Simulation summary

We ran PET-OMat-S (machine-learned potential) on a (001)-oriented surface of Ta$_2$W (I4/mmm, no. 139) (4.9 Å thick) and found that its specific surface energy is 2.69 J/m2. When the (11-20) surface of HgZn4Se2Te3 (R3m) (6.3 Å film) is calculated with MACE-MPA-0 (machine-learned potential), the specific surface energy is 0.16 J/m2.